Compound & Case & Functional & Remark & Transition level above the valence band top at +1% strain under uniaxial stress along [110] in the most favourable orientation (-2/-3) [eV] \\
\hline
cubic GaSb & Ga on the Sb site adjacent to Ga on the Sb site, ground-state configuration in each charge state & DFT-HSE06 & the pair may not be bound; not checked against measurements & 0.639 \\